Calculated properties

tetragonal HfSiO4 [I4_1/amd, no. 141]
functional: SevenNet-l3i5 (machine-learned potential)
ΔHf: -3.19 eV per atom
experiment: formation enthalpy = -2050.6 kJ/mol (hafnon (zircon structure), 298 K, drop solution calorimetry)

tetragonal Nb3Au2 [I4/mmm, no. 139], Au-site Sb (Sb_Au), 1 in 10
functional: DFT (r2SCAN)
DOS within ~0.4 eV of EF: 0.573 states/eV per atom